First-principles data

orthorhombic Mg2PdPt (No. 65) / r²SCAN / real part of the dielectric constant at a wavelength of 633 nm -10 / optical dielectric constant (imaginary part, 633 nm) 14
monoclinic Ba2Ga2Al3 (No. 12) / r²SCAN / real part of the dielectric constant at a wavelength of 633 nm 3.7 / optical dielectric constant (imaginary part, 633 nm) 21
CaScCr2O8 (I-4m2) / r2SCAN+U / real part of the dielectric constant at a wavelength of 633 nm 5.9 / optical dielectric constant (imaginary part, 633 nm) 0.43
orthorhombic Zr2NbRu3 (No. 65) / r²SCAN / real part of the dielectric constant at a wavelength of 633 nm 8.2 / optical dielectric constant (imaginary part, 633 nm) 26
C15 LuRh2 (No. 227) / r²SCAN / real part of the dielectric constant at a wavelength of 633 nm -13 / optical dielectric constant (imaginary part, 633 nm) 26
tetragonal Ba2SrMg3 (No. 123) / r²SCAN / real part of the dielectric constant at a wavelength of 633 nm -2.8 / optical dielectric constant (imaginary part, 633 nm) 12
SrZn2Sn2 (P4/nmm) / r²SCAN / real part of the dielectric constant at a wavelength of 633 nm 11 / optical dielectric constant (imaginary part, 633 nm) 25
Ca2NiZn2 (C2/m) / r²SCAN / real part of the dielectric constant at a wavelength of 633 nm -7.9 / optical dielectric constant (imaginary part, 633 nm) 13
orthorhombic YRh2Zn3 (No. 63) / r²SCAN / real part of the dielectric constant at a wavelength of 633 nm -5.1 / optical dielectric constant (imaginary part, 633 nm) 18
orthorhombic Cu2Ga2Al (No. 59) / r²SCAN / real part of the dielectric constant at a wavelength of 633 nm -8.1 / optical dielectric constant (imaginary part, 633 nm) 35
hexagonal TiWNi6 (No. 187) / r²SCAN / real part of the dielectric constant at a wavelength of 633 nm 7.0 / optical dielectric constant (imaginary part, 633 nm) 45
tetragonal BaRu2Si2 (No. 139) / r²SCAN / real part of the dielectric constant at a wavelength of 633 nm 5.5 / optical dielectric constant (imaginary part, 633 nm) 13